Computed values

## Mn<sub>2</sub>RhTe<sub>6</sub> in P-31m, no. 162
DFT (r2SCAN) results
max. atomic moment: 3.62 Bohr magnetons
magnetization: 0.00 T
magnitude of the spin polarization at the Fermi level: 0.00 %
ferromagnetic stabilization energy relative to the lowest competing magnetic order: -11 meV per magnetic atom

## Ag<sub>2</sub>CeIn Heusler compound
DFT (r2SCAN) results
remark: the magnetic order is undecided
max. atomic moment: 0.99 Bohr magnetons
magnetization: 0.00 T
magnitude of the spin polarization at the Fermi level: 0.00 %
experiment: ordered moment 0.95 μB (L21 Heusler, for Ce, 2 K, neutron diffraction)